Simulation summary

| formula | space group | system | theory | remark | result |
|---|---|---|---|---|---|
| Ta$_2$CrS$_5$Se | Cm | nanosheet, 1 ML | HISS | - | density of states within about 0.2 eV of the Fermi level 0.215 states/eV per atom; spin polarisation near the Fermi level -100 %; largest spin moment on one atom 2.816 μB |
| Sn2GeSSe5 | P3m1 | Al substituting for Sn (site 1 of 2), 1 in 8 | r2SCAN+rVV10 | - | calculated gap between filled and empty levels 0.000 eV |
| Ga$_2$Al$_2$N$_3$P | R3m | Hg$_\text{Al}$ center (3-fold site), 1 out of 8 | BEEF-vdW | doubtful: it includes the strain energy of another functional's geometry | substitution energy 3.29 eV |
| PdPbF$_6$ | R$\bar{3}$ | Cl$_\text{F}$ center, 1 out of 24 | GGA-PBEsol | - | substitution energy 1.39 eV |
| Ge$_3$S$_2$Se$_4$ | - | nanosheet | HSE | doubtful: the result may owe much to the strain of another method's geometry | electron affinity 5.61 eV |
| CoGe(100) | Pnma | slab thickness = 10.7 Å | BEEF-vdW | - | net moment 0.43 μB per atom |
| ordered Cd$_{0.6}$Zn$_{0.4}$Te(100) | I$\bar{4}$m2 | slab thickness = 8.9 Å | HSE | - | mean distance to the nearest neighbour 2.695 Å; distance between the film's outermost nuclei 7.330 Å; shortest distance between two atoms 2.612 Å |
| L10 TaIr | - | Nb$_\text{Ta}$ center, 6.25% Nb-doped | LDA | - | density of states within about 0.4 eV of the Fermi level 0.756 states/eV per atom |
| PtN2 | Pa-3 | Nb substituting for Pt, 1 in 8 | GW (G0W0@r2SCAN) | - | calculated widest gap near the Fermi level 0.503 eV; calculated gap between filled and empty levels 0.503 eV |
| Pb$_4$SnSe$_2$Te$_3$(100) | Imm2 | slab thickness = 8.9 Å | r²SCAN | - | electron affinity 3.72 eV |
| Cu$_3$In(0001) | P6$_3$/mmc | slab thickness = 6.4 Å | MS-PBEl | - | density of states within about 0.2 eV of the Fermi level 0.404 states/eV per atom |
| MgBiO$_3$(11$\bar{2}$0) | R$\bar{3}$ | slab thickness = 11.1 Å | r2SCAN+D3(BJ)-ATM | - | electron affinity 4.61 eV |
| AgCu(001) | Cmmm | slab thickness = 12.4 Å | r²SCAN | - | mean distance to the nearest neighbour 2.557 Å; distance between the film's outermost nuclei 11.24 Å; shortest distance between two atoms 2.379 Å |
| CoPtPdCu | P4mm | Ni$_\text{Co}$ center, 1 out of 8 | r2SCAN+rVV10 | - | density of states within about 0.4 eV of the Fermi level 0.691 states/eV per atom; spin polarisation near the Fermi level -52.55 %; largest spin moment on one atom 2.295 μB |
| Ti$_3$MoC$_3$(001) | Cmcm | slab thickness = 8.6 Å | r2SCAN+SOC | - | work function 4.19 eV |
| Ag$_5$Al(010) | Cmmm | slab thickness = 12.1 Å | HSE | - | work function 4.05 eV |
| Sb$_2$AsSe$_2$ | C2/m | nanosheet, 2 monolayers | rVV10 | - | cleavage energy 0.59 J/m² |
| Al$_2$Ga$_2$PSb$_3$ | Amm2 | - | MACE-MPA-0 (machine-learned potential) | - | bulk modulus 54 GPa |
| Ba$_2$TiRuO$_6$ | P4/mmm | - | r²SCAN | - | density of states within about 0.4 eV of the Fermi level 0.171 states/eV per atom; spin polarisation near the Fermi level -51.64 %; largest spin moment on one atom 1.229 μB |
| ZrRuSb | F-43m | Si substituting for Sb, 1 in 8 | r2SCAN+SOC | - | substitution energy 0.99 eV |
| IrPt$_2$B$_2$(100) | C2/m | slab thickness = 12.1 Å | r²SCAN | - | density of states within about 0.2 eV of the Fermi level 0.418 states/eV per atom |
| SrCu$_3$ | R$\bar{3}$m | - | LDA (VWN) | - | density of states within about 0.2 eV of the Fermi level 0.402 states/eV per atom; mean Fermi velocity 6.476 10⁵ m/s |
| anti-CdCl2-type Y$_2$C(10$\bar{1}$1) | - | slab thickness = 9.1 Å | WC | - | density of states within about 0.2 eV of the Fermi level 1.109 states/eV per atom |
| Nb$_5$VNi$_2$ | P$\bar{4}$m2 | - | GGA-PBEsol | - | longitudinal speed of sound in a polycrystal 6.034 km/s; transverse speed of sound in a polycrystal 3.147 km/s; elastic Debye temperature 421.8 K |
| Sr$_2$BaCa$_3$N$_2$Sb$_2$ | Fmmm | - | CAM-B3LYP | - | calculated band gap 3.17 eV |
| MnAl | Pm$\bar{3}$m | As$_\text{Al}$ center, 1 out of 16 | HSE | doubtful: it includes the strain energy of another functional's geometry | substitution energy 1.25 eV |
| TiRu3Al2 | Cmmm | (010) surface, 6.3 Å film | PET-MAD-S 1.6 (machine-learned potential) | - | surface energy 2.33 J/m² |
| Sr2CuO3 | Immm | Al substituting for Cu, 1 in 5 | GGA-PBEsol | doubtful: the average over energy may be far from the value at the Fermi level itself, and can even change the other way | density of states within about 0.4 eV of the Fermi level 0.142 states/eV per atom |
| Ti$_3$CoPd$_2$(110) | P4/mmm | slab thickness = 7.9 Å | GGA-PBEsol | - | work function 4.11 eV |
| CaFe2Si2 | I4/mmm | - | LDA | - | net moment 0.53 μB per atom |
| Pd2SnSe3 | P-3 | neutral Se vacancy, 36-atom cell, from the pure elements | LDA | doubtful: it includes the strain energy of another functional's geometry | defect formation energy 1.80 eV |
| Nb$_5$Si$_3$ | I4/mcm | Sc$_\text{Nb}$ center (site 3 of 3), 5% Sc-doped | HSE | - | density of states within about 0.4 eV of the Fermi level 0.275 states/eV per atom |